DFT results

Ti3MnRh2 (space group P4/mmm) / GGA-PBEsol / density of states N(E) averaged over approximately EF ± 0.4 eV: 0.783 states/eV per atom
SrLaIr (space group P3m1) / rVV10 / density of states N(E) averaged over approximately EF ± 0.4 eV: 0.515 states/eV per atom
HfTi3Cu2 (space group P4mm) / OFR2 / density of states N(E) averaged over approximately EF ± 0.4 eV: 0.717 states/eV per atom
CrRh2Ni5 (space group Pbam), neutral nickel vacancy (site 1 of 3), supercell size: 32 atoms / HSEsol / density of states N(E) averaged over approximately EF ± 0.4 eV: 0.420 states/eV per atom / DOS spin polarization near EF: -13.63 % / maximum local spin moment: 3.059 μB
D019 WIr3 (space group P63/mmc), Ta substituting for Ir, 1 in 18 / GGA-PBEsol / density of states N(E) averaged over approximately EF ± 0.4 eV: 0.593 states/eV per atom
TaMnB4 (space group P6/mmm), substitutional chromium on the manganese site, 1 in every 8 substituted / SOGGA / density of states N(E) averaged over approximately EF ± 0.4 eV: 0.283 states/eV per atom / DOS spin polarization near EF: 7.69 % / total spin moment ms of the cell: 0.215 μB / maximum local spin moment: 2.113 μB
SrLaAg2Ge2 (space group P-3m1), neutral carbon interstitial, supercell size: 24 atoms / GGA-PBEsol / density of states N(E) averaged over approximately EF ± 0.4 eV: 0.460 states/eV per atom
SrPtAl6 (space group P4/mmm), neutral platinum vacancy, supercell size: 32 atoms / HSE03+SOC / density of states N(E) averaged over approximately EF ± 0.4 eV: 0.270 states/eV per atom
CaLaRh2Sn4 (space group P-1) / AM05 / density of states N(E) averaged over approximately EF ± 0.4 eV: 0.437 states/eV per atom
Mg7In2Ga2 (space group C2/m) / rMS-RPBEl / density of states N(E) averaged over approximately EF ± 0.4 eV: 0.348 states/eV per atom
Ni2In3 (space group P-3m1) / MS1 / density of states N(E) averaged over approximately EF ± 0.4 eV: 0.334 states/eV per atom
Ti4Pd4Zn (space group I4/mmm), neutral Pd vacancy, 27-atom cell / GGA-PBEsol / density of states N(E) averaged over approximately EF ± 0.4 eV: 0.967 states/eV per atom
ZrMoSeTe3 (space group P3m1), neutral zirconium vacancy, supercell size: 24 atoms / rVV10 / density of states N(E) averaged over approximately EF ± 0.4 eV: 0.268 states/eV per atom
LiMgRh2Zn2 (space group P1) / HSE12+SOC / density of states N(E) averaged over approximately EF ± 0.4 eV: 0.259 states/eV per atom
RuAl6 (space group Cmcm), substitutional indium on the aluminum site (site 3 of 3), 1 in every 24 substituted / r2SCAN+rVV10 / density of states N(E) averaged over approximately EF ± 0.4 eV: 0.258 states/eV per atom
Pt3In (space group C2/m), neutral Pt vacancy (site 1 of 3), 32-atom cell / BLYP / density of states N(E) averaged over approximately EF ± 0.4 eV: 0.545 states/eV per atom
In2Al2NAs3 (space group Amm2), neutral Al vacancy, 32-atom cell / GGA-PBEsol / density of states N(E) averaged over approximately EF ± 0.4 eV: 0.301 states/eV per atom
Ge2BiGaTe5 (space group R3m), substitutional aluminum on the germanium site (site 1 of 2), 25% Al-doped / rVV10 / density of states N(E) averaged over approximately EF ± 0.4 eV: 0.398 states/eV per atom
Sr2Au3Al6 (space group P-62m) / r2SCAN+SOC / density of states N(E) averaged over approximately EF ± 0.4 eV: 0.399 states/eV per atom
La2ScGe2 (space group P4/mbm), neutral Ge interstitial, 30-atom cell / r2SCAN meta-GGA / density of states N(E) averaged over approximately EF ± 0.4 eV: 0.667 states/eV per atom
PdPt5B4 (space group C2) / r2SCAN meta-GGA / density of states N(E) averaged over approximately EF ± 0.4 eV: 0.141 states/eV per atom / Hill-averaged shear modulus GH: 75.83 GPa / Young's modulus E in the Hill approximation: 206.0 GPa / ΔH_mix relative to Pt3B2 (R-3c) and Pd3B2 (R-3c): -12.98 meV/atom / Poisson's ratio from the Hill-averaged bulk and shear moduli: 0.358 / speed of sound (longitudinal, polycrystalline): 4.746 km s⁻¹
ZrNb2N3 (space group R32), neutral niobium vacancy (site 1 of 2), supercell size: 48 atoms / HSE06 hybrid DFT / density of states N(E) averaged over approximately EF ± 0.4 eV: 0.286 states/eV per atom
Au4Ag5InSn2 (space group P3m1), substitutional zinc on the tin site (site 1 of 2), 1 in every 8 substituted / r2SCAN+SOC / density of states N(E) averaged over approximately EF ± 0.4 eV: 0.288 states/eV per atom
MgSc2CSn (space group P2/m), Ca substituting for Mg, 1 in 6 / HSE06 hybrid DFT / density of states N(E) averaged over approximately EF ± 0.4 eV: 0.092 states/eV per atom